DFT results

Q: What does DFT (r2SCAN) give for a Ga atom (bonded to 4 O; 3.09 Å from the defect) at interstitial H (charge +1; as a hydroxyl; nearest metals Zn at 2.3 Å, Ga at 2.4 Å, Zn at 2.8 Å, In at 3.0 Å and Ga at 3.1 Å) in glassy InGaZnO₄ (remark: such values missed their lab check; a learned potential made the glass; the structure isn't a minimum in HSE06; includes a lasting rearrangement of the glass)?
A: The C_Q (e²qQ/h) of ⁷¹Ga is -5.7 MHz and the EFG asymmetry parameter η is 0.29.

Q: What does PBE0-D3(BJ) on r²SCAN+rVV10 geometries give for the reaction Si-O + CH3OH → Si-OCH3 + H-O of one molecule with one Si-O bond in SiO₂ with an amorphous structure (for one representative 1.63 Å Si–O bond, attacked Si coordinated by 4 O, leaving O by 2 Si, Si–O–Si angle 126°) (remark: barely checked against measurements; a learned potential made the glass; probably about 0.2 eV too low, to judge by coupled cluster on molecules; the highest of 2 saddles)?
A: The energy of the transition state with respect to the separated reactants (free molecule and glass) is 1.38 eV and the activation energy relative to the molecule's lowest-energy state next to the bond is 1.18 eV.